Compound & System & Theory & Remark & ⁶⁷Zn C_Q [MHz] & Quadrupolar asymmetry parameter ηQ \\
\hline
a-InGaZnO₄ (low density, 5.24 g/cc) & Zn atom (bonded to 4 O; 3.74 Å from the defect) at an O vacancy (charge 0; the missing O was bonded to 1 In, 1 Ga and 1 Zn; nearest metals In at 1.4 Å, Ga at 1.4 Å, Zn at 2.6 Å, Zn at 3.4 Å and Zn at 3.5 Å) & DFT (r2SCAN) & such values missed their lab check; a learned potential made the glass & -16.9 & 0.66 \\